DFT results

ZrNb₂ReS₈ (space group P3m1, #156) by r2SCAN+SOC -> magnitude of the largest atomic orbital magnetic moment 0.095 μ_B